Calculations on a Si vacancy near the SiO2/4H-SiC interface, with SiO2 on both polar faces (interface 2: SiO2 on C-face 4H-SiC(000-1), depth in SiC: 6.4 Å, nearest neighbors of site: 4 C) with TASK (remark: one site in one model; the defect moves or rebonds away from this site; the same calculation in HSE06 missed its lab check) yield a (+2/+1) charge transition level above the VBM of 4H-SiC of 1.04 eV and a (+1/-1) charge transition level above the VBM of 4H-SiC of 1.39 eV.